nickel subsulfide (01-12)/copper aluminum disulfide (101) stack by r2SCAN+rVV10 with HSE06 band edges (remark: this method failed a lab check: a barrier's change between two metals on one substrate) => electron barrier 1.97 eV, hole barrier 1.17 eV